| crystal | symmetry | theory | remark | net magnetic moment [μB per atom] |
|---|---|---|---|---|
| Ti8O13 | R-3 | HSE06 | - | 0.3 |
| orthorhombic PbCu2Te2S | Imm2 | r2SCAN | - | 0.0 |
| rhombohedral Y4Ti3SnO14 | R-3m | r2SCAN | - | 0.0 |
| triclinic CuNi9O10 | P-1 | r2SCAN+U | - | 0.1 |
| CsSn6Te8 | P-3 | r2SCAN+rVV10 | - | 0.0 |
| monoclinic Sr3Ga2Ge4O14 | C2 | HSE06 | - | 0.0 |
| monoclinic GaPSe2S2 | P2_1/c | r2SCAN | - | 0.0 |
| orthorhombic Cu2TiO3 | Cmc2_1 | r2SCAN | - | 0.0 |
| hexagonal Hf6CoGa2 | P-62m | r2SCAN | the magnetic order is undecided | 0.0 |
| tetragonal YVO4 | I4_1/amd | PBE0 | - | 0.0 |
| PbSb2O6 | P-31m | r2SCAN | - | 0.0 |
| cubic HfNi5 | F-43m | r2SCAN | - | 0.2 |
| luzonite-type InGa3N4 | - | HSE06 | - | 0.0 |
| chalcopyrite LiAlTe2 | - | r2SCANh | - | 0.0 |
| tetragonal Ca4SnS5 | I4/mmm | HSE06 | - | 0.0 |
| orthorhombic HfPtGe | Pnma | r2SCAN | - | 0.0 |
| monoclinic In3AsSe2S | Cm | r2SCAN+rVV10 | - | 0.0 |
| monoclinic SrVO2(PO4) | P2_1/c | r2SCAN | - | 0.0 |
| monoclinic Mo2As3P | Cm | PBEsol | - | 0.0 |
| orthorhombic AgHgSF | Pmma | r2SCAN | - | 0.0 |
| orthorhombic Ba2ZnS3 | Pnma | r2SCAN | - | 0.0 |
| orthorhombic K2SiN2 | Ibam | r2SCAN | - | 0.0 |
| rhombohedral Ca3Ag2Al7 | R-3m | r2SCAN | - | 0.0 |
| Ho3ONSe2 | C2/m | r2SCAN+rVV10 | 4f moments left out | 0.0 |